First-principles data

HSE06 run on an N dangling bond (backed by two Si and one Ga) near the interface of Si3N4 on the polar faces of GaN, 1.1 Å into the amorphous Si3N4 from interface 1, the Ga face, (0001), of GaN against Si3N4 (remark: one site in one model; this method missed its lab check) finished: vertical level above valence band of GaN (charge 0 to -1) = 2.53 eV, relaxation energy after the vertical transition (charge 0 to -1) = 0.98 eV, vertical level above valence band of GaN (charge -1 to 0) = 0.70 eV, relaxation energy after the vertical transition (charge -1 to 0) = 0.85 eV, mass-weighted displacement ΔQ between the charge states (0/-1) = 1.8 amu^½ Å